DFT results

[hybrid DFT (HSE06)] Ba24Pt3Ti20O69(CO3) (space group P3m1): calculated band gap with spin-orbit coupling = 3.43 eV
[DFT (r2SCAN)] RaSr7Al12O24Se2 (space group R3m): calculated band gap with spin-orbit coupling = 3.19 eV
[r2SCANh] PbMg8Cd15S24 (space group P1): calculated band gap with spin-orbit coupling = 2.22 eV, density = 4.01 g/cm³, energy above competing phases = 23 meV/atom
[hybrid DFT (HSE06)] La8Sc7AlO24 (space group P-1): calculated band gap with spin-orbit coupling = 5.90 eV, density = 5.88 g/cm³, energy above competing phases = 14 meV/atom
[hybrid DFT (HSE06)] Ba4Zr3TiO12 (space group P4/mmm): calculated band gap with spin-orbit coupling = 3.37 eV, density = 6.20 g/cm³, energy above competing phases = 13 meV/atom
[r2SCANh] Mg8Cd15SnS24 (space group P1): calculated band gap with spin-orbit coupling = 1.76 eV, density = 3.89 g/cm³, energy above competing phases = 30 meV/atom
[r2SCANh] Ba8Zn15SnO24 (space group Fmm2): calculated band gap with spin-orbit coupling = 1.70 eV, density = 6.61 g/cm³, energy above competing phases = 84 meV/atom
[HSEsol] Sr8Ta15PO48 (space group P1): calculated band gap with spin-orbit coupling = 4.57 eV, density = 7.69 g/cm³, energy above competing phases = 42 meV/atom